compound; symmetry; theory; PBE spin splitting at the valence band maximum [meV]; spin-splitting energy at the bottom of the conduction band at the PBE level [meV]; PBE degree of single-axis spin alignment at the conduction band edge [%]; overall share of the conduction edge's spins on one axis in PBE [%]; valence-band valley splitting (PBE) [meV]
IrAsSe; Pmn21; PBE with spin-orbit coupling; 7; 158; 100; 100; 0.000